According to r²SCAN+rVV10, a CuInP$_{2}$Se$_{6}$ monolayer with the CuInP$_{2}$S$_{6}$ prototype structure (at -1% biaxial strain, uniform polarization reversal at fixed lattice, at the transition state) (remark: not checked against measurements) has a d_Cu–Se for Cu with CN = 6 of 2.66 angstrom and a d_In–Se for In with CN = 6 of 2.77 angstrom.